Simulation summary

PdNi5Al6 (space group #12) (-1.5% equibiaxial strain in (010)) was studied in GGA-PBEsol, where its mean density of states in a window of roughly ±0.4 eV centred on EF equals 0.407 states/eV per atom, its E_strained − E_unstrained equals 2.514 meV atom⁻¹ and its average in-plane stress (tensile positive) equals -2.224 GPa. As measured, unstrained MgO (Fm-3m) has a band gap of 8.0 eV (probably optical gap). Within HSE06@PBE, magnesium oxide (uniaxial strain ∥ [111]: +2%) is found to have a computed bandgap energy of 6.3 eV. Within GGA-PBE, cupric oxide (space group #131) (uniaxial strain ∥ [110]: -1%) is found to have an average lateral strain of 0.449 %. Ge2SbGaTe5 (space group #156) (P3m1 ordering, 10% unlike pairs) was studied in LDA, where its ΔEf equals -0.1 eV per atom. MoReP2Cl2 (space group P-6m2) (at 4 GPa) was studied in PBE+D3(BJ), where its mean density of states in a window of roughly ±0.2 eV centred on EF equals 0.783 states/eV per atom. MgY2NiAg (space group #65) (+4.5% equibiaxial strain in (100)) was studied in PET-OMat-S (machine-learned potential), where its E_strained − E_unstrained equals 24.35 meV atom⁻¹ and its average in-plane stress (tensile positive) equals 3.732 GPa. LuAuSn (space group F-43m) was studied in GGA-PBE, where its mean density of states in a window of roughly ±0.2 eV centred on EF equals 0.077 states/eV per atom. Within rev-vdW-DF2, InB5As6 (space group #38) (pressure: 3 GPa) is found to have a lattice constant a of 6.704 Å, a lattice parameter b of 3.460 Å, a cell length c of 18.79 Å, a mass per unit volume of 4.712 g cm⁻³, a nearest-neighbor distance averaged over all atoms of 1.994 Å and a minimum first-shell coordination distance d_min of As of 1.859 Å.